Relaxed structures from a DFT study of O on P's site at the P core of the 30° Shockley partial in GaP (F-43m)

They can include metastable forms and reference structures, such as a clean host or a free molecule. Learned potentials proposed many of the starting structures, and made any amorphous part.

The defect in the dipole's cell (Ga288OP287, charge -1), relaxed in r2SCAN:
576
Lattice="20.6184 -18.908 0.9328 19.5518 18.908 -0.8187 0 0 15.4207" pbc="T T T"
P 12.019 9.041 -0.345
Ga 27.624 9.861 -0.278
P 16.523 5.886 -0.177
Ga 25.44 6.685 -0.198
P 18.74 9.031 -0.157
P 25.416 9.045 -0.2
Ga 14.261 9.822 -0.224
Ga 20.969 9.819 -0.151
P 14.289 12.189 -0.198
Ga 16.57 3.526 -0.116
Ga 23.282 3.533 -0.094
P 23.223 5.893 -0.146
Ga 18.756 6.67 -0.146
P 20.98 12.179 -0.116
Ga 16.532 12.97 -0.125
Ga 23.204 12.974 -0.142
P 23.238 15.329 -0.067
P 16.598 15.332 -0.041
Ga 18.843 16.132 -0.016
P 12.275 -0.435 0.096
Ga 25.826 -2.747 0.228
Ga 12.445 -2.78 0.268
P 28.17 -6.676 0.388
Ga 10.283 -5.919 0.419
P 10.261 -3.577 0.422
P 30.427 -3.449 0.388
Ga 30.409 -5.838 0.48
P 8.071 -6.703 0.574
Ga 5.894 -2.753 0.718
Ga 32.696 -2.701 0.827
P 6.052 -0.401 0.847
Ga 3.868 0.392 0.893
P 39.653 -0.408 1.061
Ga 37.449 0.395 1.12
P 32.871 -0.354 1.229
P 4.091 2.75 1.157
Ga 6.379 3.464 1.227
P 6.407 5.854 1.315
Ga 33.165 3.609 1.44
P 33.199 5.959 1.473
Ga 8.647 6.648 1.5
P 10.979 2.69 1.645
P 30.953 2.889 1.607
Ga 28.758 6.743 1.607
P 28.74 9.09 1.627
Ga 10.896 9.854 1.558
Ga 13.193 3.521 1.74
P 13.16 5.888 1.661
P 26.559 5.909 1.721
Ga 15.396 6.674 1.738
P 15.387 9.038 1.717
Ga 24.299 9.818 1.737
P 9.062 -0.529 1.788
P 17.706 2.743 1.833
P 24.403 2.749 1.837
Ga 19.933 3.525 1.845
Ga 26.612 3.545 1.774
P 19.878 5.885 1.79
Ga 22.103 6.671 1.782
P 22.078 9.029 1.773
Ga 17.623 9.821 1.769
P 17.642 12.183 1.804
P 24.296 12.172 1.77
Ga 19.875 12.973 1.821
P 28.887 -0.39 1.881
Ga 24.528 0.389 1.933
P 19.929 15.334 1.904
Ga 22.16 16.137 1.885
P 15.583 -0.399 1.988
P 22.315 -0.405 1.967
Ga 11.154 0.339 2.03
Ga 17.808 0.386 1.965
P 18.018 -16.143 2.121
Ga 20.245 -15.349 2.091
P 20.228 -3.544 2.1
Ga 15.75 -2.753 2.118
Ga 22.452 -2.762 2.105
P 20.302 -12.986 2.165
Ga 15.864 -12.179 2.219
Ga 22.536 -12.204 2.177
P 15.866 -9.823 2.24
P 22.554 -9.84 2.203
Ga 24.792 -9.063 2.247
Ga 18.088 -9.043 2.2
P 18.064 -6.685 2.18
P 24.781 -6.697 2.219
Ga 20.288 -5.903 2.168
P 13.548 -3.548 2.203
P 26.973 -3.538 2.197
Ga 29.205 -2.709 2.238
Ga 30.941 0.63 2.24
Ga 13.598 -5.903 2.25
Ga 27.016 -5.901 2.288
P 29.283 -9.874 2.392
Ga 11.405 -9.029 2.351
P 11.378 -6.67 2.359
P 31.535 -6.67 2.442
Ga 9.153 -2.753 2.363
Ga 6.957 -5.943 2.524
P 6.974 -3.606 2.59
Ga 33.788 -5.912 2.652
P 33.842 -3.548 2.735
Ga 36.109 -2.777 2.827
P 2.777 -0.403 2.839
Ga 7.232 0.374 2.827
Ga 0.571 0.397 2.906
P 36.343 -0.417 3.029
Ga 34.149 0.366 3.126
P 7.485 2.719 3.198
P 34.251 2.758 3.324
Ga 32.093 6.739 3.416
Ga 9.764 3.442 3.487
Ga 29.886 3.701 3.545
P 9.774 5.836 3.466
P 29.856 6.026 3.535
P 12.017 9.044 3.513
Ga 12.01 6.662 3.561
Ga 14.259 9.828 3.632
Ga 27.631 9.839 3.578
P 14.347 2.738 3.702
P 27.726 2.76 3.694
Ga 16.578 3.527 3.747
P 16.526 5.888 3.681
P 23.226 5.89 3.707
Ga 18.757 6.67 3.712
Ga 25.443 6.684 3.655
P 18.74 9.031 3.699
P 25.415 9.04 3.654
Ga 20.968 9.818 3.705
P 14.281 12.196 3.66
P 20.978 12.179 3.74
Ga 16.525 12.973 3.734
Ga 23.203 12.97 3.713
Ga 27.799 0.376 3.823
P 21.066 2.742 3.781
Ga 23.282 3.53 3.758
P 16.581 15.334 3.824
P 23.246 15.331 3.791
Ga 18.822 16.133 3.843
P 18.976 -0.402 3.887
P 25.602 -0.405 3.9
Ga 14.464 0.383 3.924
Ga 21.189 0.384 3.879
P 21.348 -16.142 4.01
Ga 23.592 -15.352 4.019
P 16.89 -3.545 4.039
Ga 19.102 -2.759 4.015
P 12.241 -0.416 4.025
Ga 16.909 -15.348 4.064
P 16.964 -12.983 4.131
P 23.651 -12.989 4.105
Ga 19.188 -12.197 4.099
P 19.201 -9.834 4.125
Ga 21.43 -9.053 4.125
P 21.411 -6.691 4.104
Ga 16.946 -5.903 4.106
Ga 23.644 -5.913 4.13
P 23.586 -3.552 4.056
Ga 12.425 -2.765 4.133
Ga 25.815 -2.756 4.09
Ga 25.901 -12.225 4.163
P 12.536 -9.822 4.248
P 25.923 -9.85 4.185
Ga 14.755 -9.044 4.176
P 14.73 -6.691 4.16
P 28.173 -6.67 4.242
P 30.442 -3.444 4.238
Ga 28.163 -9.052 4.292
Ga 10.262 -5.892 4.311
Ga 30.415 -5.834 4.332
P 10.217 -3.522 4.324
P 8.064 -6.721 4.43
Ga 5.921 -2.791 4.553
Ga 32.734 -2.731 4.669
P 6.101 -0.425 4.727
Ga 31.01 0.628 4.723
Ga 3.899 0.399 4.784
P 39.599 -0.405 4.927
Ga 37.395 0.398 4.998
P 4.082 2.764 5.017
P 33.062 -0.409 5.074
Ga 6.339 3.547 5.09
P 6.392 5.908 5.182
Ga 33.186 3.617 5.274
P 33.205 5.967 5.326
P 30.988 2.875 5.424
Ga 8.645 6.663 5.352
Ga 10.895 9.862 5.414
P 10.939 2.67 5.506
P 13.148 5.873 5.517
Ga 28.753 6.738 5.489
P 28.742 9.08 5.493
Ga 13.186 3.501 5.594
Ga 26.602 3.544 5.611
P 19.884 5.887 5.645
P 26.553 5.905 5.577
Ga 15.389 6.666 5.592
Ga 22.107 6.669 5.635
P 15.382 9.032 5.57
P 22.078 9.027 5.628
Ga 17.619 9.815 5.623
Ga 24.299 9.809 5.593
P 24.29 12.163 5.628
P 29.063 -0.339 5.726
P 17.726 2.745 5.689
P 24.394 2.746 5.693
Ga 19.947 3.528 5.7
P 17.639 12.177 5.657
Ga 19.87 12.968 5.675
Ga 22.146 16.134 5.733
P 15.675 -0.407 5.819
P 22.289 -0.408 5.834
Ga 17.873 0.388 5.805
Ga 24.494 0.386 5.811
P 19.92 15.329 5.753
Ga 20.233 -15.346 5.947
P 18.004 -16.14 5.979
P 20.298 -12.983 6.02
Ga 22.532 -12.197 6.032
P 18.063 -6.685 6.038
Ga 20.287 -5.906 6.025
P 13.578 -3.571 6.029
P 20.226 -3.546 5.958
P 26.995 -3.519 6.049
Ga 15.777 -2.764 5.962
Ga 22.448 -2.765 5.963
Ga 11.17 0.353 6.015
Ga 15.87 -12.178 6.073
P 15.868 -9.822 6.097
P 22.554 -9.833 6.057
Ga 24.794 -9.057 6.101
Ga 18.089 -9.044 6.057
P 24.788 -6.689 6.073
Ga 13.616 -5.926 6.094
Ga 27.026 -5.888 6.142
Ga 29.234 -2.677 6.086
P 29.282 -9.863 6.248
Ga 11.419 -9.077 6.19
P 11.409 -6.735 6.181
P 31.533 -6.664 6.3
Ga 6.953 -5.97 6.38
Ga 9.16 -2.89 6.359
Ga 33.784 -5.907 6.517
P 6.951 -3.627 6.463
P 33.83 -3.542 6.615
Ga 36.093 -2.763 6.695
P 2.74 -0.403 6.68
Ga 0.548 0.402 6.742
Ga 7.064 0.404 6.724
P 36.28 -0.398 6.927
P 9.149 -0.598 7.046
Ga 34.066 0.425 7.047
P 7.457 2.735 7.032
P 34.238 2.792 7.191
P 9.765 5.844 7.319
Ga 32.089 6.73 7.277
Ga 9.755 3.456 7.351
Ga 29.892 3.595 7.382
P 29.872 5.954 7.386
Ga 12.007 6.664 7.416
P 12.015 9.044 7.367
Ga 27.622 9.831 7.434
P 27.706 2.775 7.541
P 16.532 5.894 7.534
Ga 25.439 6.673 7.514
P 25.411 9.029 7.51
Ga 14.26 9.823 7.487
P 14.287 12.19 7.514
Ga 27.874 0.421 7.618
P 14.37 2.739 7.551
P 21.066 2.741 7.642
Ga 16.592 3.536 7.596
Ga 23.283 3.529 7.617
P 23.221 5.887 7.565
Ga 18.762 6.673 7.566
P 18.739 9.033 7.555
Ga 20.967 9.815 7.561
P 20.97 12.175 7.596
Ga 16.53 12.971 7.587
Ga 23.192 12.96 7.569
P 23.213 15.318 7.643
P 25.658 -0.394 7.727
Ga 14.621 0.391 7.747
P 16.593 15.332 7.672
Ga 18.835 16.133 7.701
P 12.469 -0.447 7.822
P 18.964 -0.402 7.768
Ga 21.176 0.382 7.752
P 21.337 -16.139 7.864
Ga 16.909 -15.344 7.929
Ga 23.577 -15.343 7.877
P 16.889 -3.547 7.902
P 23.594 -3.548 7.91
Ga 19.102 -2.759 7.875
Ga 25.824 -2.748 7.938
P 16.964 -12.98 7.99
P 23.645 -12.982 7.961
Ga 19.189 -12.197 7.959
Ga 25.889 -12.206 8.034
P 19.203 -9.834 7.982
P 25.918 -9.838 8.048
Ga 14.749 -9.051 8.035
Ga 21.433 -9.052 7.984
P 14.727 -6.695 8.022
P 21.415 -6.69 7.961
Ga 16.943 -5.905 7.967
Ga 23.649 -5.911 7.986
Ga 12.494 -2.812 7.969
P 12.527 -9.824 8.12
P 28.17 -6.67 8.1
P 10.348 -3.746 8.148
P 30.427 -3.447 8.099
Ga 28.162 -9.05 8.15
Ga 10.318 -6.058 8.15
Ga 30.41 -5.835 8.192
P 8.072 -6.74 8.28
Ga 5.868 -2.794 8.406
Ga 32.697 -2.699 8.538
P 5.909 -0.42 8.575
Ga 3.764 0.418 8.657
P 39.646 -0.407 8.791
Ga 37.444 0.396 8.84
P 32.873 -0.352 8.939
P 4.061 2.769 8.873
Ga 6.331 3.533 8.949
P 6.387 5.897 9.041
Ga 33.166 3.608 9.153
P 33.2 5.958 9.189
Ga 8.641 6.655 9.214
P 9.215 -0.607 9.31
P 10.982 2.691 9.336
P 30.953 2.89 9.319
Ga 28.758 6.736 9.322
P 28.743 9.082 9.344
Ga 10.895 9.856 9.27
Ga 13.206 3.524 9.438
P 13.16 5.888 9.367
P 26.558 5.905 9.434
Ga 15.397 6.675 9.447
P 15.386 9.038 9.428
Ga 24.302 9.815 9.447
P 17.718 2.745 9.548
P 24.402 2.748 9.549
Ga 26.612 3.542 9.486
P 19.882 5.887 9.502
Ga 22.106 6.672 9.493
P 22.08 9.03 9.484
Ga 17.623 9.82 9.481
P 17.641 12.183 9.516
P 24.299 12.17 9.477
Ga 19.873 12.971 9.536
P 28.886 -0.389 9.591
Ga 24.529 0.388 9.647
Ga 19.942 3.528 9.558
P 19.925 15.333 9.617
Ga 22.155 16.135 9.601
P 15.645 -0.404 9.73
P 22.316 -0.405 9.683
Ga 11.307 0.361 9.673
Ga 17.853 0.388 9.694
P 18.014 -16.141 9.836
Ga 20.24 -15.347 9.81
P 20.231 -3.545 9.815
Ga 15.782 -2.761 9.829
Ga 22.455 -2.763 9.818
P 20.3 -12.984 9.88
Ga 15.865 -12.18 9.932
Ga 22.534 -12.202 9.897
P 22.552 -9.839 9.918
Ga 18.089 -9.045 9.913
P 18.066 -6.686 9.894
P 24.78 -6.696 9.934
Ga 20.29 -5.905 9.881
P 13.585 -3.572 9.906
P 26.972 -3.537 9.908
Ga 29.204 -2.709 9.949
P 15.867 -9.824 9.954
Ga 24.791 -9.062 9.969
Ga 13.616 -5.926 9.961
Ga 27.015 -5.899 10.001
Ga 9.199 -2.89 9.996
Ga 30.941 0.63 9.95
P 29.28 -9.869 10.105
Ga 11.418 -9.067 10.079
P 11.405 -6.719 10.101
P 31.534 -6.669 10.154
Ga 6.963 -5.957 10.221
P 6.983 -3.612 10.274
Ga 33.787 -5.912 10.364
P 33.84 -3.548 10.448
Ga 7.227 0.358 10.382
Ga 36.106 -2.777 10.542
P 2.765 -0.408 10.604
Ga 0.561 0.398 10.647
P 36.338 -0.418 10.746
Ga 34.146 0.365 10.84
P 7.503 2.688 10.851
P 34.25 2.757 11.038
Ga 32.095 6.735 11.137
Ga 9.772 3.428 11.196
P 9.773 5.823 11.17
P 12.015 9.036 11.223
Ga 29.886 3.701 11.258
P 29.857 6.026 11.25
Ga 12.008 6.653 11.272
Ga 14.256 9.823 11.344
Ga 27.633 9.852 11.29
P 14.34 2.734 11.407
P 27.726 2.761 11.407
P 16.524 5.885 11.39
P 23.228 5.894 11.419
Ga 18.757 6.671 11.423
Ga 25.446 6.69 11.367
P 18.742 9.032 11.41
P 25.419 9.049 11.365
Ga 20.972 9.821 11.417
P 14.28 12.192 11.372
Ga 16.523 12.97 11.447
Ga 23.215 12.976 11.423
Ga 27.799 0.376 11.535
P 21.069 2.744 11.495
Ga 16.576 3.525 11.456
Ga 23.284 3.533 11.471
P 20.988 12.182 11.45
P 16.581 15.331 11.536
P 23.269 15.336 11.491
P 18.985 -0.401 11.622
P 25.602 -0.404 11.613
Ga 14.461 0.383 11.626
Ga 21.195 0.386 11.601
Ga 18.823 16.129 11.559
P 21.346 -16.141 11.731
Ga 19.107 -2.759 11.733
P 12.228 -0.431 11.702
Ga 23.592 -15.354 11.752
Ga 16.907 -15.347 11.78
P 16.963 -12.982 11.845
P 23.65 -12.991 11.827
Ga 19.187 -12.196 11.815
P 19.2 -9.834 11.839
Ga 21.429 -9.052 11.841
P 21.411 -6.691 11.819
Ga 16.95 -5.904 11.823
Ga 23.643 -5.912 11.845
P 23.586 -3.552 11.77
P 16.894 -3.546 11.763
Ga 12.451 -2.778 11.809
Ga 25.815 -2.756 11.802
Ga 25.901 -12.232 11.907
P 25.923 -9.855 11.91
Ga 14.757 -9.044 11.893
P 14.734 -6.691 11.882
P 30.441 -3.445 11.949
P 12.541 -9.829 11.982
Ga 28.162 -9.053 12.008
P 28.172 -6.672 11.954
Ga 10.264 -5.883 12.017
Ga 30.413 -5.835 12.044
P 10.235 -3.498 12.003
P 8.067 -6.702 12.14
Ga 5.946 -2.775 12.245
Ga 32.732 -2.732 12.381
P 6.272 -0.435 12.415
Ga 31.008 0.627 12.433
Ga 4.014 0.377 12.501
P 39.589 -0.409 12.653
Ga 37.389 0.398 12.717
P 4.121 2.744 12.729
P 33.058 -0.41 12.786
Ga 6.402 3.451 12.822
P 6.416 5.843 12.902
Ga 33.185 3.615 12.988
P 33.207 5.963 13.044
P 30.988 2.874 13.136
Ga 8.652 6.647 13.065
Ga 10.895 9.856 13.124
P 10.889 2.591 13.208
P 13.13 5.838 13.225
Ga 28.753 6.749 13.201
P 28.741 9.094 13.207
Ga 13.148 3.45 13.301
Ga 26.604 3.549 13.322
P 26.555 5.912 13.289
Ga 15.374 6.646 13.301
Ga 22.112 6.68 13.346
P 15.376 9.018 13.28
P 22.091 9.042 13.339
Ga 17.616 9.808 13.334
Ga 24.314 9.839 13.303
P 24.323 12.203 13.338
P 29.062 -0.34 13.437
P 17.718 2.746 13.4
P 24.396 2.749 13.405
Ga 19.943 3.531 13.411
P 19.886 5.891 13.356
P 17.641 12.173 13.367
Ga 19.875 12.966 13.385
Ga 22.169 16.131 13.44
P 15.629 -0.403 13.543
Ga 17.841 0.389 13.524
Ga 24.497 0.389 13.526
P 19.936 15.328 13.461
P 22.294 -0.406 13.552
Ga 10.948 0.213 13.628
P 18.004 -16.141 13.693
Ga 20.235 -15.347 13.665
P 20.297 -12.984 13.735
Ga 20.287 -5.904 13.739
P 13.555 -3.551 13.748
P 20.226 -3.545 13.675
Ga 15.759 -2.76 13.675
Ga 22.448 -2.763 13.677
Ga 15.869 -12.176 13.787
Ga 22.531 -12.199 13.751
P 15.868 -9.82 13.813
P 22.554 -9.835 13.771
Ga 24.794 -9.058 13.82
Ga 18.089 -9.042 13.771
P 18.063 -6.684 13.755
P 24.788 -6.69 13.787
Ga 13.608 -5.905 13.807
P 26.995 -3.52 13.76
Ga 29.233 -2.678 13.797
Ga 11.412 -9.046 13.909
P 11.395 -6.694 13.906
Ga 27.025 -5.889 13.854
O 9.224 -0.671 13.854
P 29.284 -9.875 13.957
P 31.532 -6.669 14.01
Ga 9.19 -2.619 13.974
Ga 6.991 -5.892 14.093
Ga 33.783 -5.91 14.228
P 7.007 -3.524 14.169
P 33.829 -3.545 14.325
Ga 36.092 -2.766 14.406
P 2.785 -0.41 14.367
Ga 0.584 0.4 14.441
Ga 7.532 0.192 14.455
P 36.273 -0.401 14.639
Ga 34.062 0.423 14.759
P 7.574 2.607 14.751
P 34.238 2.789 14.902
P 9.782 5.841 15.028
Ga 32.086 6.74 14.987
Ga 9.79 3.457 15.077
Ga 29.892 3.598 15.092
P 29.872 5.958 15.095
Ga 12.015 6.661 15.126
Ga 27.876 0.423 15.329
P 14.339 2.732 15.262
P 27.708 2.777 15.251
P 25.662 -0.393 15.438
Ga 14.474 0.378 15.436
P 21.064 2.743 15.351
P 18.949 -0.4 15.476
Ga 21.166 0.384 15.461
P 21.357 -16.142 15.572
Ga 23.605 -15.359 15.587
Ga 16.908 -15.344 15.639
P 16.873 -3.54 15.616
P 23.595 -3.546 15.62
Ga 19.09 -2.757 15.587
P 16.964 -12.98 15.701
P 23.655 -12.994 15.669
Ga 19.188 -12.196 15.67
Ga 25.906 -12.235 15.74
P 19.204 -9.833 15.693
Ga 21.432 -9.051 15.694
Ga 14.745 -9.038 15.746
P 14.717 -6.681 15.735
P 21.416 -6.689 15.672
Ga 16.936 -5.899 15.678
Ga 23.649 -5.908 15.696
P 25.924 -9.858 15.755
P 12.523 -9.81 15.829
Ga 28.163 -9.058 15.859
